Formula, Functional, Result
Y3Si5/Si interface at a doping concentration of 3 × 10²⁰ cm⁻³, r²SCAN, n-type SBH 0.0840 eV; depth of EF in the slab's own bands 0.00 eV; log10 of the n-type specific contact resistivity -9.34 Ω cm²
"Zr3Si5 on Si, 2/3 Ga in plane 1, doped to 2.5 × 10²⁰ cm⁻³", LDA, n-type SBH 0.201 eV; work of separation W_sep 2.95 J m⁻²; depth of EF in the slab's own bands 0.00 eV; log₁₀(p-type contact resistivity ρc) -8.78 Ω cm²
B-type NiSi2 contact to 2 × 10²⁰ cm⁻³ doped Si, PBE, n-type SBH 0.461 eV; work of separation W_sep 2.28 J m⁻²; depth of EF in the slab's own bands 0.00 eV; log₁₀(p-type contact resistivity ρc) -8.89 Ω cm²